crystal	space group	functional	DOS within ~0.2 eV of EF [states/eV per atom]	mean magnitude of the group velocity on the Fermi surface [10⁵ m/s]
SnAu2	I4/mmm	DFT (LDA)	0.287	10.75